Within GGA-PBEsol, Au2PdCuIn2 (space group C2, no. 5) is found to have a lowest ω_opt(Γ) (< 0 if imaginary) of 33.04 cm^-1, a dimensionless electron–phonon coupling λ_el-ph of 0.537 and a mean free path of electrons at 300 K of 6.702 nm.